Compound  Case  Method  new H-N bond length in the product [Å]  new O-B bond length in the product [Å]
monolayer h-BN  reaction H2O → OH* + H* (dissociative adsorption), 1.35 nm² cell  r²SCAN+rVV10  1.04  1.47